Simulation summary

Within r2SCAN meta-GGA, MgPd₇Sb₂As₂ in I4/mmm is found to have a CIELAB lightness L* of 85, an a* of -2, a b* value of 4 and a metric chroma C*ab of 4.

Rh₅Ir₇ in C2/m was studied in r2SCAN meta-GGA, where its CIELAB lightness L* equals 90, its a* equals 1, its b* value equals 1 and its metric chroma C*ab equals 2.

SrZrPt in P4/nmm was studied in r2SCAN meta-GGA, where its CIELAB lightness L* equals 74, its a* equals 4, its b* value equals 20 and its metric chroma C*ab equals 21.

Within r2SCAN meta-GGA, ScW₂ in Fd-3m is found to have a CIELAB lightness L* of 83, an a* of -5, a b* value of 2 and a metric chroma C*ab of 6.